First-principles data

Crystal & Symmetry & System & Functional & Remark & Result \\
\hline
Zn4(P2S6)3 & C2/m & Br on S's site, site 8j at 0.08 0.35 0.34 & r2SCAN+rVV10 with HSE06 band edges & - & ZPL (h⁺ capture at q = 0) 1.45 eV; relaxation energy for hole capture in charge state 0 0.88 eV; mean phonon energy E$_{ph}$ for capture of a hole by the 0 charge state 22 meV; lower bound on the electron–phonon coupling strength (Huang–Rhys S) for hole capture at defect charge 0 40.1; classical hole capture barrier (q = 0) 0.09 eV; peak emission energy E$_{em}$ for hole capture at charge 0 (if radiative) 0.57 eV \\
α-gallium nitride & - & pair made of a B substitutional on Ga and a Ga vacancy & HSE06 & B_Ga–v_Ga can rearrange into a lower defect & transition level ε(+1/0) measured from the VBM 0.75 eV; transition level ε(+1/0) measured down from the CBM 2.45 eV; transition level ε(0/-1) measured from the VBM 1.39 eV; transition level ε(0/-1) measured down from the CBM 1.81 eV; transition level ε(-1/-2) measured from the VBM 1.84 eV; transition level ε(-1/-2) measured down from the CBM 1.35 eV \\